DFT results

Q: What does r2SCAN give for an In atom (bonded to 6 O; 2.64 Å from the defect) at interstitial H (charge -1; as a hydroxyl; nearest metals Ga at 2.4 Å, Ga at 2.4 Å, In at 2.6 Å, In at 2.7 Å and In at 2.9 Å) in amorphous InGaZnO4 (cooled at 3 K/ps) (remark: not checked against measurements; a learned potential made the glass; metals trap two of the electrons, and in HSE06 such forms are almost never as stable as charge +1; without the cell's charged background, about 0.2 eV higher per unit of positive charge; with the core hole its sign may differ)?
A: The In 1s binding energy shift in the initial-state approximation, relative to the In mean in the pristine film is -0.29 eV and the initial-state In 1s core-level binding energy shift relative to the same atom in the defect-free structure is 0.20 eV.